First-principles data

r2SCAN gives oxygen-deficient tetragonal HfO2 (P42/nmc), 3.12% of O sites vacant with no charge compensation (coherent with the polar phase's (111) plane at +2% biaxial strain, in its own energetically preferred orientation, Hf32O62 simulation cell) (remark: the same calculation in r2SCAN+rVV10 missed its lab check; the tetragonal cell is distorted, and is tetragonal only on average) a mean static permittivity (at fixed strain) of 33.2, a static permittivity normal to the film (at fixed strain, with its fourfold axis at about 55° to the film's normal) of 29.2, a lowest principal static permittivity (at fixed strain) of 17.2, a middle principal static permittivity (at fixed strain) of 33.2 and a highest principal static permittivity (at fixed strain) of 49.4.